Computed values

cubic perovskite BaZrO₃, V_O
functional: the study of a defect (r2SCAN, against HSE06's band edges)
mid-gap formation energy of an O vacancy at the oxygen-poor limit: -1.95 eV

Li2ZrO3 (Cmmm), O vacancy
functional: the study of a defect (r2SCAN, against HSE06's band edges)
mid-gap formation energy of an O vacancy at the oxygen-poor limit: -1.44 eV

scheelite-type ZrSiO₄, V_O
functional: the study of a defect (r2SCAN, against HSE06's band edges)
mid-gap formation energy of an O vacancy at the oxygen-poor limit: 0.06 eV

La2HfO5 (Pnma), O vacancy
functional: the study of a defect (r2SCAN, against HSE06's band edges)
mid-gap formation energy of an O vacancy at the oxygen-poor limit: -1.69 eV